Computed values

1. slab model of the orthorhombic Pca21 Hf0.5Zr0.5O2 (001) surface (free-standing, 6 cation layers), polar axis c, Hf and Zr in alternate planes, 1×2 cell, with 2 × (OH⁻ added on the positive face and H⁺ added on the negative face), doped with 1 Ge for Hf per 53 Å² cell, dopants in the outermost cation layer at the polarization's positive face: r2SCAN+rVV10 (remark: not checked against measurements) mean CN_eff(Ge) 4.7, avg. bond length (Ge) 1.846 angstrom, average net Bader charge per Ge atom 2.43 e, mean Δ(bond vector) far from dopants 0.00 angstrom
2. a-InGaZnO4 (low density, 5.24 g/cc), O atom (bonded to 1 In, 1 Ga and 1 Zn; 3.27 Å from the defect) at an O vacancy (charge 0; the missing O was bonded to 1 In, 1 Ga and 1 Zn; nearest metals Ga at 1.5 Å, Zn at 1.7 Å, In at 2.3 Å, Zn at 3.0 Å and Zn at 3.2 Å): HSE06 on r2SCAN geometries (remark: such values missed their lab check; a learned potential made the glass; the structure isn't a minimum in HSE06) electric quadrupole coupling constant C_Q of the O-17 nucleus 5.21 MHz
3. Si3N4-on-silicon system with (001) substrate orientation, Si atom (bonded to 1 O at 1.64 Å, 2 N at 1.71 to 1.76 Å and 1 Si at 2.40 Å; bonded to the added O; 0.5 Å into the amorphous Si3N4 from the interface) at an N dangling bond (backed by two Si) with O in place of the N (charge 0; 0.6 Å into the amorphous Si3N4 from the interface) in a stack: PBEsol ΔSCF on HSE06 geometries (remark: atoms' shifts narrowly missed their lab check; one small model of the interface; the frozen core made Si's shifts 12% too large in test molecules; includes this model's interface dipole) Si 2p core-level shift relative to the mean binding energy inside defect-free Si 1.67 eV, initial-state contribution to the Si 2p core-level shift relative to the mean line position inside the defect-free Si 0.77 eV, core-hole relaxation contribution to the Si 2p photoelectron binding-energy shift, with zero at the mean line inside the defect-free silicon 0.90 eV
4. Ti2CN [I4_1/amd, #141], V_C–H complex, H next to 6 Ti, one N atom moved from its own site to a site of C, including the vacancy's formation, H taken from H2 gas, removed C referred to the pure element: RPBE on rescaled r2SCAN geometries (remark: not checked against measurements) solution energy without ZPE correction 0.47 eV, dissolution energy with r2SCAN zero-point correction 0.49 eV